We ran N12 on tetragonal Zn4Rh5Si [P4/mmm] and found that its average DOS within approximately ±0.2 eV of the Fermi level is 0.407 states/eV per atom.

We ran r²SCAN on a substitutional Hf impurity at the Y site (15-fold site) in monoclinic Pd2Y3Si3 [P21/m] (1 out of 12) and found that its average DOS within approximately ±0.4 eV of the Fermi level is 0.416 states/eV per atom.

When a substitutional Bi impurity at the Mo site in hexagonal MoW2Te6 [P-6m2] (1 out of 4) is calculated with r2SCAN+rVV10 (remark: doubtful: the moment doesn't fit the electron count, so bands are partly filled on this k-mesh), the total spin moment m_s of the cell is 2.556 Bohr magnetons and the largest atomic spin magnetic moment is 0.472 Bohr magnetons.

When a neutral La interstitial in NaSrLaBr6 [P3] (27-atom cell) is calculated with r2SCAN+SOC, the calculated largest gap near E_F is 3.342 eV and the calculated E_LUMO − E_HOMO is 0.137 eV.

We ran HSE on Bi substituting for Te (site 2 of 5) in In7Te10 [R32] (1 in 20) and found that its calculated largest gap near E_F is 1.229 eV and its calculated E_LUMO − E_HOMO is 0.000 eV.

When a neutral Rb interstitial in RbLiTeCl6 [P312] (27-atom cell) is calculated with DD-r2SCANH, the calculated largest gap near E_F is 2.410 eV, the calculated E_LUMO − E_HOMO is 1.221 eV, the total spin moment m_s of the cell is 1 Bohr magnetons and the largest atomic spin magnetic moment is 0.199 Bohr magnetons.

We ran r²SCAN on a sheet of TaSnSSe3 (remark: doubtful) and found that its E_vac − E_F is 5.29 eV.

When the tetragonal ordered NaIn0.5Ga0.5Se2 (100) surface [I-4] (6.7 Å slab) is calculated with BEEF-vdW, the CBM depth below vacuum is 4.28 eV.